DFT results

We ran HSE06+D3(BJ) on Cl2Sr2Te (P-3m1, no. 164) and found that its electron effective mass m* is 0.48 m_0.
When Ag2FeGeSe4 (Pmn2_1, no. 31) is calculated with HISS (remark: not the ground state), the electron effective mass m* is 0.15 m_0.